DFT results

As replacing C (As_{C}) (site 1 of 2) in Si₂CGe (P3m1) (1 in 8) was studied in GFN1-xTB (tight binding), where its average DOS within approximately ±0.4 eV of the Fermi level equals 0.111 states/eV per atom.